crystal, system, method, remark, result
formation of PtH(CH2CHCH2)2(CH3O) from Pt(CH2CHCH2)2 and CH3OH by gas-phase oxidative addition, -, ωB97X-D3(BJ), "a species has a lower, rearranged form", Hirshfeld charge of the platinum atom in the product 0.50 e
gaseous Cu(OH)(Me-amd), "name: (N,N'-dimethylacetamidinato)(hydroxo)copper", binary-encounter-Bethe (BEB) theory on G0W0 levels//ωB97X-D3(BJ), not checked against measurements, total ionization cross section at an incident electron energy of 8 eV 0.00222 Å²; total ionization cross section at an incident electron energy of 10 eV 0.329 Å²; total ionization cross section at an incident electron energy of 12 eV 1.06 Å²; total ionization cross section at an incident electron energy of 15 eV 2.68 Å²; total ionization cross section at an incident electron energy of 20 eV 6.61 Å²; total ionization cross section at an incident electron energy of 30 eV 12.6 Å²